At the vdW-DF3-opt2 level, a neutral interstitial N atom (N_i) in Sn2CuPd5 in Pbam (32 atoms per supercell, pure elements as reference) (remark: doubtful: it includes the strain energy of another functional's geometry) shows a formation energy of 3.0 eV. At the MS1 level, the AuBa2P(110) surface in Fm-3m (16.5 Å thick film) shows a CBM depth below vacuum of 2.2 eV. According to r2SCAN meta-GGA, Mo2Nb5Ti5 in C2/m has a unit cell dimension a of 9.710 Å, a b-axis lattice constant of 4.612 Å, a lattice parameter c of 9.830 Å and an interaxial angle β in the conventional cell of 110.7 degrees. According to MS-PBEl, a Te dopant on a Ta site (TeTa) in TaLaBa2O6 in R-3 (1 out of 4) (remark: doubtful: it includes the strain energy of another functional's geometry) has a ΔE_sub of 6.9 eV. According to DFT (PBEsol), RuCo2Ni3Al6 in Pmm2 has an electronic DOS in a window of about ±0.4 eV centered on the Fermi energy of 0.460 states/eV per atom and a spin polarisation near the Fermi level of 0.45 %. According to DFT (PBEsol), Sc4GeSe3 in I4/mmm has an electronic DOS in a window of about ±0.4 eV centered on the Fermi energy of 0.415 states/eV per atom. According to DFT (PBEsol), the CoZrGe(001) surface in P4/nmm (19.2 Å thick film) has a γ_surf of 1.5 J/m^2. At the r2SCAN meta-GGA level, HgGeSe in Pmn21 (remark: doubtful: it relaxed to a cell whose proportions differ from the given one's by over 8%) shows a lowest optical phonon frequency at Γ (imaginary shown as negative) of 14.04 cm⁻¹.